DFT results

compound & symmetry & method & result \\
\hline
tetragonal MgNi2Pd9Te2 & #99 & DFT (PBEsol) & D_calc 10.35 g/cm³; E_hull (compound itself excluded from the hull) 77 meV atom⁻¹; density of states at the Fermi level 0.94 per eV per atom \\
orthorhombic ScMgPS & #62 & r²SCAN+rVV10 & D_calc 2.95 g/cm³; E_hull (compound itself excluded from the hull) 122 meV atom⁻¹; cohesive energy of the solid 4.75 eV per atom \\